When Ga₃SbAs₂ (P3m1) is calculated with DFT-PBE, the V/N is 26.0 A^3/atom.

When the (100) surface of HfO2 (P42/nmc) (9.0 Å film) is calculated with PET-MAD-S 1.6+D3(BJ) (machine-learned potential), the surface energy is 1.98 J/m2.